First-principles data

phonons alone in r2SCAN, at 300 K predicts that GaY<sub>3</sub>N (space group Pm-3m, No. 221) has a r2SCAN electron mean free path at 300 K, including any spin-orbit correction of 8.7 nm and a phonon-limited electrical resistivity at 300 K of 26.91 μΩ cm.